Simulation summary

Calculations on MnTiN2 [P4/mmm] with r2SCAN meta-GGA yield a formation energy of -1.27 eV/atom.
With HSE06 + SOC, we obtain for the Ga0.875Al0.125As/Al0.5In0.5P heterojunction, strained to GaAs (001) an electron barrier from the first layer into the second of 0.0668 eV, a hole barrier from the first layer into the second of 0.693 eV, a calculated first layer's gap of 1.44 eV and a calculated second layer's gap of 2.20 eV.